At the PBE level, NiCo<sub>3</sub>Si<sub>8</sub> (space group Pm-3m) shows a mass per unit volume of 4.931 g/cm^3, an average nearest-neighbor distance ⟨d<sub>NN</sub>⟩ of 2.322 angstrom, an a-axis lattice constant of 5.371 angstrom, an average distance from Ni to its 8 nearest neighbors of 2.345 angstrom and an average distance from Co to its 8 nearest neighbors of 2.319 angstrom.